Computed values

Within r2SCAN, P-4m2 Si3Ge with 3.8×10²⁰ In atoms/cm³ occupying 3.12% of the Ge positions (non-SOC calculation, ordered alloy host at its undoped r2SCAN lattice constants, periodic neutral impurity array) (remark: not checked against measurements) is found to have a Γ→Z conduction valley energy at fraction 0.33 relative to the conduction band edge (undoped host) of 0.189 eV and a doping-induced change in the energy of the electron valley at 0.33 along the Γ→Z line above the conduction band edge of 0.000 eV.